Computed values

| Compound | Symmetry | Case | Method | Remark | Energy relative to the C2 ordering [meV per atom] |
|---|---|---|---|---|---|
| Sc3InGa2N6 | C2/c | - | r2SCAN | - | -5.775 |
| Cd2Sn2AsP3 | Fmm2 | - | PBE | - | 21.95 |
| Ga2Al2NP3 | Pm | - | PBEsol+D3 | doubtful: it includes the strain energy of another functional's geometry | 1.188 |
| lithium tantalum niobium oxide (Li2TaNbO6) | C2/m | - | PBEsol | - | -0.615 |
| ordered Ta0.25Nb0.75P | P1 | ordered variant in Cm | PBEsol | - | -0.021 |
| ordered Mg0.375Zn0.625O | Pm | - | rigid-ion Morse (force field) | - | 0.595 |
| ordered Sn0.5Ge0.5Te | C2/m | ordered variant in C2/m | LDA | doubtful: it includes the strain energy of another functional's geometry | 1.257 |
| indium gallium aluminum antimonide (In2Ga2AlSb5) | F222 | - | PET-OMAD-S (machine-learned potential) | - | -1.447 |